First-principles data

Fe2Ru4MgGa [P4/mmm]
functional: DFT (PBEsol)
cell parameter a: 4.196 Å
c: 5.947 Å
volumetric mass density: 9.672 g cm⁻³
average nearest-neighbor distance: 2.561 Å
average nearest-neighbor distance around Mg (CN = 14): 2.755 Å